Calculated properties

We ran LAK on r2SCAN geometries on an O atom (bonded to 4 In at 2.10 to 2.33 Å) in amorphous InGaZnO_x (In/Ga/Zn molar ratio 2/1/1) (defect-free, quenched sample 3) (remark: such values missed their lab check; a learned potential made the glass) and found that its ¹⁷O quadrupole coupling C_Q (eQV_zz/h) is 2.37 MHz.